formula; symmetry; case; functional; m_h* in the lightest direction (HSE06) [m_0]; HSE06 hole effective mass along the heaviest direction [m_0]; assured DOS mass m_d* for holes from HSE06 [m_0]; hole Fermi surface complexity factor (HSE06); assured p-type complexity factor at the HSE06 level; min[E_VB1(k) − E_VB2(k)] for the top two valence bands near the VBM (HSE06) [eV]
Ca4As2O; I-42d; carriers: holes; hybrid DFT (HSE06); 0.42; 6.30; 1.75; 2.5; 2.3; 0.00
Cd5SeS4; I-4; carriers: holes; hybrid DFT (HSE06); 0.92; 0.94; 1.25; 1.6; 1.6; 0.01